Calculations on ordered Ta0.75Nb0.25C (Cmmm) (+1.5% uniaxial deformation along [001]) with GGA-PBE yield a longest center-to-vertex distance in the Nb coordination polyhedron of 2.260 angstrom and an average transverse strain of -0.351 %.
With GGA-PBE, we obtain for NbTi3O8 (niobium titanium oxide) (C2/m) (ε_biax = +2.4% in the (001) plane) a longest center-to-vertex distance in the Nb coordination polyhedron of 2.027 angstrom and a strain along the (001) plane normal of -2.869 %.
Calculations on ordered LiTa0.5Nb0.5O3 (C2/m) (+2.4% uniaxial deformation along [100]) with GGA-PBEsol yield a longest center-to-vertex distance in the Nb coordination polyhedron of 2.035 angstrom and an average transverse strain of -0.442 %.